Calculated properties

Fm-3m MgS(100) on R-3 Ba2BiSbO6(01-12)
functional: r2SCAN+rVV10
minimum atom–atom distance between film and substrate: 1.94 Å

orthorhombic Ag2O3 (010) with a cubic YPd3 (110) overlayer
functional: r2SCAN+rVV10
minimum atom–atom distance between film and substrate: 1.95 Å
potential step due to the interface dipole: -2.75 eV

Cmcm Hf3AlN(001) on Pnma LaYO3(100)
functional: r2SCAN+rVV10
minimum atom–atom distance between film and substrate: 1.97 Å
potential step due to the interface dipole: 1.80 eV

Fm-3m Co2FeAl(110) on I-42d CuInS2(110)
functional: r2SCAN+rVV10
minimum atom–atom distance between film and substrate: 2.20 Å
potential step due to the interface dipole: 0.26 eV